Compound, Symmetry, Case, Functional, Remark, Result
NiAs-type TiSe, -, "chromium on the titanium site (Cr_Ti), 1 in 18", r²SCAN, doubtful, net spin magnetisation per cell 0.951 Bohr magnetons
TaNb2Co9 (0001), R-3m, 18.5 Å film, r²SCAN, doubtful, surface energy per unit area 2.08 J/m2
Cu2CoIrS4, Pm, -, SevenNet-0 (machine-learned potential), -, average volume per atom 17.6 Å³ per atom
ScHf2Zn9 (100), C2/m, 4.2 Å film, r²SCAN, -, D(E) averaged from about 0.2 eV below to about 0.2 eV above E_F 0.854 states/eV per atom